Formula & System & Theory & Remark & Contact hyperfine parameter for O-17 [MHz] & ¹⁷O hyperfine tensor eigenvalue closest to zero [MHz] & ¹⁷O HFC tensor principal value of intermediate magnitude [MHz] & ¹⁷O HFC tensor principal value of greatest magnitude [MHz] \\
\hline
a-InGaZnO$_{4}$ obtained at a quenching rate of 3 K ps⁻¹ & O atom (neighbours Ga at 2.03 Å (which has 4 O), In at 2.15 Å (6 O), In at 2.29 Å (5 O), In at 2.37 Å (6 O); 2.38 Å from the defect) at an O vacancy (charge +1; the missing O was bonded to 1 In, 1 Ga and 1 Zn; nearest metals Ga at 1.6 Å, Zn at 1.8 Å, In at 2.0 Å, Zn at 3.4 Å and In at 3.4 Å) & LAK on r2SCAN geometries & not checked against measurements; a learned potential made the glass; this form is never the stable one in HSE06 & -128 & -109 & -110 & -166 \\